{"compound": "In2SeS", "space_group": "P-6m2, No. 187", "system": "-1% biaxial strain in the (0001) plane", "method": "LDA", "atomic volume [A^3/atom]": 26}
{"compound": "Ba2MgUO6", "space_group": "Fm-3m, No. 225", "system": "+1% biaxial strain in the (111) plane", "method": "GGA-PBEsol", "atomic volume [A^3/atom]": 15}